Calculated properties

Cs2ZnSe2 [#72] by r2SCAN+rVV10 → hole effective mass along c 1.4 m₀, effective mass of holes in the a direction 1.6 m₀, hole eff. mass (b direction) 18 m₀
NaTaSeS [#186] by DFT-r2SCAN → m_h* (ab plane) 0.83 m₀, hole effective mass along c 0.47 m₀
Ba3In2Te6 [#15] by r2SCAN+rVV10 → hole band mass in a direction inclined at 21° to [001] 0.81 m₀, hole eff. mass (b direction) 1.5 m₀, m_h* (21° from a*) 1.9 m₀
Ca2BiF [#129] by DFT-r2SCAN → m_h* (ab plane) 0.27 m₀, hole effective mass along c 1.2 m₀
SrRhIrP2 [#154] by DFT-r2SCAN → m_h* (ab plane) 1.2 m₀, hole effective mass along c 0.52 m₀
TlInSiS4 [Pnma] by r2SCAN+rVV10 → effective mass of holes in the a direction 1.3 m₀, hole effective mass along c 7.0 m₀, hole eff. mass (b direction) 8.2 m₀
ordered Cs0.5Li0.5DyS2 [#63] by r2SCAN+rVV10 → hole effective mass along c 0.86 m₀, effective mass of holes in the a direction 1.7 m₀, hole eff. mass (b direction) 3.5 m₀
ordered Tl2Ge0.5Si0.5Se3 [#1] by r2SCAN+rVV10 → hole eff. mass (16° from a) 0.48 m₀, hole effective mass m_h* at 16° to the [10−1] axis 0.69 m₀, hole effective mass at 14° from the normal to the ac plane 5.4 m₀
CrP2O6 [C2/c] by r2SCAN+U → effective mass of holes in the a direction 1.5 m₀, hole eff. mass (b direction) 1.9 m₀
(NO2)ClO4 [#15] by r2SCAN+rVV10 → hole eff. mass (b direction) 13 m₀, hole band mass in a direction inclined at 16° to [001] 14 m₀, m_h* (16° from a*) 17 m₀
Tl4TeCl2 [#122] by r2SCAN+rVV10 → m_h* (ab plane) 0.55 m₀, hole effective mass along c 2.2 m₀
Cd4OS3 [Pmn21] by DFT-r2SCAN → effective mass of holes in the a direction 0.67 m₀, hole eff. mass (b direction) 1.9 m₀, hole effective mass along c 2.3 m₀